hexagonal BaPo (P6$_3$/mmc) by r2SCAN+rVV10 -> energy of formation -1.83 eV per atom
hexagonal K$_2$O$_3$Zr (P6$_3$/mcm) by HSE06+D3 -> energy of formation -2.66 eV per atom
monoclinic F$_8$OS (Cc) by r2SCAN+rVV10 -> energy of formation -1.37 eV per atom
cubic CdCs$_2$F$_6$Hg (Fm-3m) by DFT (PBEsol) -> energy of formation -2.22 eV per atom